Computed values

TaNbW$_{2}$S$_{4}$Se$_{4}$ [Pm], superlattice period 2 + 2; r²SCAN+D3(BJ); average bond length from Ta to its 6 closest atoms 2.510 Å; average bond length from Nb to its 6 closest atoms 2.515 Å